Mg6S5Te [P3m1, No. 156] by PBEsol -> hole effective mass mh* harmonically averaged over directions 0.437 mₑ, isotropic shear modulus μ (Hill approximation) 16.01 GPa, E_VRH 43.65 GPa, elastic constant C11 77.99 GPa, elastic constant C12 45.31 GPa